Computed values

We ran LDA on LiMnBi (P4/nmm) (remark: not the ground state) and found that its DOS near EF (about ±0.2 eV) is 0.800 states/eV per atom, its spin polarization around the Fermi energy is -40.92 %, its max. atomic spin moment ms is 3.618 Bohr magnetons, its magneto-crystalline anisotropy energy per atom (positive values indicate an easy axis) is 0.354 meV/atom, its MAE density (easy axis if positive) is 2.479 MJ/m³ and its orbital magnetic moment μL of the most magnetic species is 0.093 Bohr magnetons. When TiPdGeSi (Pmn2₁) is calculated with optPBE-vdW, the DOS near EF (about ±0.2 eV) is 0.365 states/eV per atom. When NiS₂ (nickel disulfide) (P-3m1) is calculated with r²SCAN+D3(BJ), the DOS near EF (about ±0.2 eV) is 0.404 states/eV per atom, the mean carrier speed at the Fermi energy is 4.176 10⁵ m/s, the isotropic shear modulus μ (Hill approximation) is 33.80 GPa, the E_Hill is 85.52 GPa, the C11 is 219.6 GPa and the C12 is 70.85 GPa. We ran AM05 on VNi₂Si (P2₁/m) and found that its DOS near EF (about ±0.2 eV) is 0.698 states/eV per atom.